| Crystal | System | Theory | Remark | Ru-C distance in the transition state (breaking bond) [Å] | Net Bader charge on the adsorbate in the transition state [e] | Zero-point correction to the forward barrier [eV] |
|---|---|---|---|---|---|---|
| the reaction Ru(CH2CHCHCH2)(PhEt)* → Ru(PhEt)* + CH2CHCHCH2* on Ru(10-15) precovered with 1.2 PhEt per nm² | 1.69 nm² cell, PhEt: ethylbenzene | rev-vdW-DF2 | the barrier may be too high, as the path starts above the reactants' lowest state; the saddle has no imaginary mode on a rigid slab | 3.07 | -0.78 | 0.00 |